First-principles data

the reaction Ni(acac)* → Ni* + acac* on Ni/Si-terminated NiSi(111), acac: acetylacetonate; harmonic transition-state theory on r²SCAN+rVV10//rev-vdW-DF2 (remark: the same calculation in rev-vdW-DF2 missed its lab check on barriers; the barrier may be far too high, as the path may not begin at the reactant's lowest pose); log10 of the forward rate constant in s⁻¹ (200 °C) 3.5; log10 of the forward rate constant in s⁻¹ (300 °C) 5.3; log10 of the forward rate constant in s⁻¹ (400 °C) 6.6; log10 of the backward rate constant in s⁻¹ (300 °C, per site at unit coverages) 2.5
gas-phase dissociative ionization e⁻ + Ir(MeCp)(C2H4)2 → Ir(C2H4)2⁺ + MeCp + 2 e⁻; ωB97M-V//ωB97X-D3(BJ) (remark: not checked against measurements; a ground state's spin is unsure); thermochemical threshold energy at 0 K 11.32 eV